triclinic In5KMg3Te12 (space group P1, triclinic) by r²SCAN+rVV10 -> computed VBM–CBM gap 0.7 eV
SnGe2O6 (space group P42/mnm) by hybrid DFT (HSE06) -> computed VBM–CBM gap 3.2 eV